Calculated properties

Compound	Space group	System	Theory	Calculated energy separation between the highest filled and lowest empty states [eV]
GaAl$_{2}$BP$_{4}$	P3m1	neutral Ga$_\text{P}$ defect (next to 1 B), 32-atom cell	DFT-PBEsol	0.000
TiPdSi	Pnma	Ag$_\text{Pd}$ defect, 1 in 8	DFT-HSE06	0.000